[PBE] Hf2SnGeO8 (Immm), at 2.5 GPa: calculated band gap = 2.1 eV